Calculated properties

Within DFT-PBEsol, AgAu5Zn3Ga6 (P-62m) (close pair) is found to have a N(E) within ~0.4 eV of E_F of 0.356 states/eV per atom and an energy change ΔE on forming the pair from isolated defects of 0.040 eV. A Cd_Zn center in Cu₂ZnO₄ (I4₁/amd) (1 in 4) was studied in PBE0 (remark: not the ground state), where its calculated largest gap near E_F equals 2.275 eV, its calculated energy separation between the highest filled and lowest empty states equals 2.275 eV, its net spin magnetisation per cell equals 16 Bohr magnetons and its largest on-site spin moment equals 1.108 Bohr magnetons.